DFT results

| Formula | Symmetry | Case | Method | Result | experiment |
|---|---|---|---|---|---|
| ordered Sc$_{0.5}$In$_{0.5}$N | No. 123 | uniaxially strained by +1% along [001] | GW (G0W0 from PBE) | calculated smallest direct gap 1.461 eV | - |
| Ta$_3$ZrC$_4$ | No. 65 | lattice parameters set to Ta$_3$TiC$_4$ values | MS2 | density of states within about 0.2 eV of the Fermi level 0.282 states/eV per atom | - |
| ordered Si$_{0.5}$Ge$_{2.5}$N$_4$ | No. 6 | - | PBE | calculated band gap 2.3 eV | - |
| TaNbBi2 | Imm2 | - | r2SCAN | lowest optical phonon at the zone centre (negative if imaginary) 79.01 cm⁻¹ | - |
| ordered InSe$_{0.5}$S$_{0.5}$ | No. 164 | - | RPBE+D3 | lowest optical phonon at the zone centre (negative if imaginary) 22.19 cm⁻¹ | - |
| Pt3NiGe2Si2 | Pm | - | PBE | volume 15 Å³ per atom | - |
| WO3 | Pm-3m | -1% biaxial strain in the (001) plane | GW (G0W0 from PBE) | calculated smallest direct gap 2.001 eV | unstrained WO3 (P21/c): smallest direct gap 3.5 eV (direct optical gap, photoelectrochemical) |
| GaTe | - | 2D form, lattice parameters set to GaSe values | MS2 | hole mass (harmonic mean over directions) 0.176 m_e | - |